Q: What does hybrid DFT (HSE06) give for Si on Hf's site next to a vacancy of O in monoclinic HfO2 [P21/c] (on the O site with 3 Hf neighbours at a mean 2.08 Å, net spin 0 μB at charge -2 and 1 μB at charge -3, in a metastable form at charge -3) (remark: it has rearranged away from the named sites; one charge is never the lowest (negative U); from an extrapolated curve; such barriers missed their lab check, and real ones can be far lower)?
A: The non-radiative electron-capture barrier by Marcus theory, starting from charge state -2 is 0.14 eV.

Q: What does DFT (r2SCAN) give for a complex of a substitutional aluminum impurity at the lanthanum site and a substitutional aluminum impurity at the lanthanum site in hexagonal lanthanum oxide (charge 0, Ci but nearly C2h symmetry, local vibrational mode: the 4th highest of 7)?
A: The fraction of the mode's kinetic energy on an O atom 1.77 Å from the defect's Al (3rd largest fraction among 4 such atoms) is 0.04, the fraction of the mode's kinetic energy on one O atom 1.77 Å from the defect Al (4th largest among 4 such O atoms) is 0.04 and the angle between the c axis and the displacement of one of the two Al atoms in the defect is 79 °.

Task: estimate the DFT (r2SCAN) result for an interstitial Ag impurity in hydrogenated silicon carbonitride dielectric (amorphous SiCN:H, [H] = 21 at.%) (total cell charge 0, mean over cells of the lowest-energy site) (remark: the glass is a bond-switching model; charge or spin leaves the guest in some cells; the guest binds to a flaw of the glass in some cells).
Answer: Bader charge of Ag 0.15 e and net magnetic moment (spin) 1 Bohr magnetons

Q: What does r²SCAN on r²SCAN+rVV10 geometries give for a surface Mo atom (bonded to 10 Mo, and to Si of the adsorbate; level with the adsorbate-free surface's top heavy atom; one of 2 alike) beside reacted SiH3Cl (split into SiH2 (on Mo), H (on Mo) and Cl (on Mo)) on bare Mo(110) slab (0.89 nm⁻² coverage) (remark: other products may be lower)?
A: The initial-state Bader charge of Mo (no core hole) is 0.01 e, the Bader charge of Mo with the core hole (hole charge included) is -0.47 e and the spread of initial-state Mo 3d5/2 binding-energy shifts over like sites (maximum minus minimum) is 0.21 eV.

Q: What does r²SCAN+rVV10 give for the reaction La(CF3COO)2* + F* + CF3COOH(g) → La(CF3COO)3* + HF(g) at a top La atom (originally bonded to 9 F) on (0001) LaF₃ (surface unit cell of 1.33 nm²) (remark: not checked against measurements)?
A: The reaction energy of the ligand uptake step is -0.31 eV.

Task: estimate the hybrid DFT (HSE06) result for a substitutional barium atom in diamond cubic silicon (q = +1, S = 1/2, Ba displaced from the lattice site) (remark: from a small supercell, whose images affect the defect strongly; rough, as an atom is too loosely held to be harmonic).
Answer: radial force constant for the shortest Ba–Si contact (counting Si atoms neighbouring Ba or its unrelaxed site) 4.2 eV/Å², Ba–Si bond-stretching force constant k (2nd closest Si among the neighbours of Ba and of its original site) 3.7 eV/Å², Ba–Si stretching force constant for the 3rd nearest Si among the neighbors of Ba and of its initial site 3.7 eV/Å², longitudinal spring constant between barium and its 4th nearest silicon atom among the neighbors of its relaxed and initial positions 3.2 eV/Å² and radial force constant for the 5th to 6th shortest Ba–Si contacts (counting Si atoms neighbouring Ba or its unrelaxed site) 2.0 eV/Å²

Task: estimate the optB88-vdW//rev-vdW-DF2 result for the reaction CH2CH(CH2)N* → CH2CHCH2* + N* on Al-terminated NiAl(100) (remark: not checked against measurements).
Answer: ΔE_r (each adsorbed species calculated separately) -0.32 eV

Q: What does r²SCAN molecular dynamics give for the recoil ejection of SiO3 from the surface of initially bare β-Si3N4(10-10), then modified (2 N replaced by 3 O: 3.0 per nm²) (kick along the outward normal to the group SiO3 as a whole with ligands that it shared with its neighbours, which has 1 Si-N and 3 O-Si bonds to the surface and whose Si lies 1.04 Å below the highest atom, 1.32 nm² cell at 0 K, one trajectory after a recoil of 27.13 eV)?
A: The ΔE_pot at 66.2 fs is 15.75 eV, the ΔE_pot at 78.61 fs is 16.23 eV, the ΔE_pot at 93.87 fs is 17.01 eV and the ΔE_pot at 110.17 fs is 16.39 eV.

Task: estimate the r²SCAN ΔSCF result for the O atom (of those within 4 Å) whose 1s level changes most at an O vacancy holding one H (charge -1; with two electrons trapped on metals) in amorphous indium gallium oxide with an atomic In:Ga ratio of 1:2 (remark: not checked against measurements; a learned potential made the glass; without the cell's charged background, about 0.2 eV higher per unit of positive charge; some sites may ionize in a larger cell; some sites aren't minima in HSE06; some sites include a lasting rearrangement of the glass; most sites are probably less stable than at charge +1).
Answer: mean O 1s core-level binding-energy shift over 25 sites (relative to the O mean in the defect-free film) -0.24 eV, shift in O 1s core-electron binding energy (ΔCEBE) from the O average of the film without defects, minimum of 25 sites -1.14 eV, XPS binding-energy shift of O 1s from the oxygen average in the defect-free film (highest value among 25 sites) 0.67 eV, O 1s core-level shift (CLS) averaged over the 5 sites with 3 Ga as bonded neighbours and referenced to the mean O binding energy in the defect-free film 0.27 eV, ΔBE(O 1s) vs. the defect-free film's O mean, avg. of the 6 sites bonded to 2 In + 1 Ga -0.83 eV and ΔBE(O 1s) vs. the defect-free film's O mean, avg. of the 3 sites bonded to 2 In + 2 Ga -0.22 eV

Task: estimate the r²SCAN with semicore states result for an O atom (bonded to 4 Ga at 1.88 to 2.21 Å) in amorphous Ga-Zn oxide (Ga:Zn = 5:1) (defect-free, quenched sample 5) (remark: such values missed their lab check; a learned potential made the glass).
Answer: electric quadrupole coupling constant C_Q of the O-17 nucleus 2.85 MHz

Task: estimate the DFT (r2SCAN) result for an In atom (bonded to 5 O; to 6 O without the defect; 3.39 Å from the defect) at interstitial H (charge +1; as a hydroxyl; nearest metals In at 2.6 Å, Zn at 2.7 Å, In at 2.8 Å, In at 2.8 Å and Ga at 2.9 Å) in amorphous phase of In-Ga-Zn-O with 5:1:6 cation stoichiometry (remark: such values missed their lab check, which had only other elements; a learned potential made the glass).
Answer: ¹¹⁵In nuclear quadrupole coupling constant (C_Q) 213 MHz and asymmetry parameter η of the electric field gradient tensor 0.66

Q: What does LAK on r²SCAN geometries give for an O atom (bonded to 2 Ga and 1 Zn; 3.20 Å from the defect) at an O vacancy with one H 2.0 Å away (charge -1; as H on metal; the missing O was bonded to 2 Ga and 2 Zn; the metals nearest to the vacant site are Ga at 1.5 Å, Zn at 1.6 Å, Ga at 2.0 Å, Zn at 2.7 Å and Zn at 2.8 Å) in amorphous Ga-Zn oxide (Ga:Zn = 2:1) (remark: such values missed their lab check; a learned potential made the glass; metals trap two of the electrons)?
A: The electric quadrupole coupling constant C_Q of the O-17 nucleus is 5.03 MHz.

Q: What does DFT (r2SCAN) give for Ge at the fcc Rh Σ9 (114)[11̄0] symmetric tilt GB (on an Rh site in the boundary plane, one solute per 1.23 nm²) (remark: this method missed its lab check)?
A: The solute segregation energy, referenced to a substitutional site in bulk Rh (negative values favour segregation) is -0.26 eV.

Task: estimate the LAK with a full core hole on r²SCAN geometries result for an O atom (neighbours Zn at 1.98 Å (which has 4 O), Zn at 2.07 Å (4 O), In at 2.14 Å (6 O), In at 2.24 Å (5 O)) in amorphous phase of In-Ga-Zn-O with 1:1:2 cation stoichiometry (pristine structure from quench run 6, 1 eV line broadening, absolute energy scale set by the measured peak of ZnO) (remark: such values missed their lab check; a learned potential made the glass).
Answer: X-ray absorption onset E_onset at the O K edge (0.25 Mb criterion) 531.57 eV, intensity-weighted mean energy of the O K-edge absorption (528–548 eV) 538.25 eV, X-ray absorption peak energy E_p (O K edge, 1st of 4 peaks) 533.7 eV, O K-edge absorption peak energy (2nd of 4 peaks) 536.3 eV, position of the 3rd of 4 oxygen K-edge X-ray absorption peaks 544.3 eV and O K-edge XANES peak energy (peak 4 of 4) 547.1 eV

Task: estimate the r²SCAN on HSE06 geometries result for a complex of a substitutional magnesium impurity at the gallium site and a substitutional manganese impurity at the gallium site in wurtzite gallium nitride [P6₃mc, #186] (charge 0, spin 3/2, about Cs symmetry, nucleus: Ga with 4 N at 1.94 to 1.95 Å, 3.22 Å from the atom with the most spin, mean of 2 alike).
Answer: ⁶⁹Ga nuclear quadrupole coupling eQV_zz/h 4.96 MHz and net unpaired spin inside the atomic Voronoi polyhedron 0.014 electrons

Task: estimate the r²SCAN with semicore states result for an O atom (bonded to 3 Ga at 1.87 to 1.92 Å) (the higher in coupling of 2 such) in glassy Ga₂O₃ (non-defective cell, melt-quench realization 8) (remark: such values missed their lab check; a learned potential made the glass).
Answer: electric quadrupole coupling constant C_Q of the O-17 nucleus 6.53 MHz

Task: estimate the HSE06 ΔSCF on r²SCAN geometries result for an O atom (of a hydroxyl; neighbours In at 2.10 Å (which has 6 O), In at 2.26 Å (6 O), In at 2.32 Å (5 O); H at 0.975 Å; 0.98 Å from the defect) at two interstitial H from a split H2 (charge 0; as one H on metal and a hydroxyl; the metals nearest to either H are In at 1.9 Å, In at 2.0 Å, In at 2.5 Å, In at 2.6 Å and In at 2.7 Å) in amorphous phase of In-Ga-Zn-O with 10:1:1 cation stoichiometry (remark: a learned potential made the glass).
Answer: O 1s core-level binding energy shift relative to the O average in the defect-free film 1.73 eV

Task: estimate the DFT (r2SCAN) result for InP (F-43m) at 6.25% B occupancy of the In site (1.2×10²¹ B atoms per cm³) (periodically arranged neutral impurities, cell dimensions from r2SCAN+rVV10 for the undoped crystal, no spin-orbit interaction) (remark: not checked against measurements).
Answer: calculated bandgap of the undoped material 1.076 eV and calculated occupied–unoccupied gap of the doped cell on the sampled k-grid 0.847 eV

Task: estimate the LDA on r²SCAN+rVV10 geometries result for a free-standing (111) film of 6 cation layers cut from polar orthorhombic (Pca21) ZrO2 (polar axis c, 1×2 cell, with 2 × (OH⁻ added on the positive face and H⁺ added on the negative face), doped with 2 La for Zr and 1 O vacancy per 92 Å² cell, dopants in the outermost cation layer at the polarization's positive face) (remark: not checked against measurements).
Answer: E_sol (from h-La₂O₃, releasing m-ZrO₂) -1.614 eV per La

Task: estimate the HISS result for a substitutional chromium impurity at the boron site in cubic boron arsenide (spin magnetic moments of 3 and 4 μB in charge states 0 and -1, respectively).
Answer: ΔQ (0/-1) 2.36 amu^½ Å and maximum atomic displacement between charge states 0 and -1 0.17 Å

Task: estimate the r²SCAN ΔSCF result for a complex of a substitutional sodium impurity at the cadmium site and a tellurium vacancy in sphalerite-type cadmium telluride (charge -1, atom: Na with 3 Te at 3.04 to 3.07 Å and 2 Cd at 3.53 Å, part of the defect) (remark: such values missed their lab check, which had only other elements).
Answer: Na 1s BE shift referenced to the sodium-on-cadmium defect with charge -1 0.92 eV, initial-state component of the Na 1s XPS chemical shift, referenced to sodium substituting for cadmium in the -1 charge state 0.89 eV and final-state component of the Na 1s CLS (vs. Na_Cd with q = -1) 0.03 eV

Task: estimate the ωB97M-V//ωB97X-D3(BJ) result for gaseous SnCl4(PH3) (name: tetrachloro(phosphine)tin).
Answer: negative of the anion's reorganization energy from the neutral geometry (anion fragments into a loose complex) -1.24 eV

Q: What does PBEsol ΔSCF on HSE06 geometries give for a Ga atom (bonded to 3 N at 1.97 to 2.07 Å and 1 Ga at 2.76 Å; 1.8 Å from the defect's centre; 4.1 Å into the GaN from the interface at the N face (000-1) of GaN) at an N vacancy (charge -1; 3.3 Å into the GaN from the interface at the N face (000-1) of GaN) in a stack of Si3N4 on the polar faces of GaN (remark: atoms' shifts narrowly missed their lab check; one small model of the interface)?
A: The Ga 2p BE shift vs. the same atom without the defect is -0.67 eV, the Ga 2p core-level shift in the initial-state approximation, with respect to the same atom in the absence of the defect is -0.18 eV and the Ga 2p ΔBE, final-state part (with defect minus without, same atom) is -0.49 eV.

Task: estimate the DFT (r2SCAN) result for tetragonal ruthenium dioxide (RuO₂) [P4₂/mnm, #136] (rutile type, shear system (110)[001], other stress components held at zero) (remark: run without spin, though a magnetic state lies lower at the highest stress; past the first instability in r2SCAN).
Answer: strain energy at 28% shear strain 301.2 meV per atom and strain energy at 28.9% shear strain 320.4 meV per atom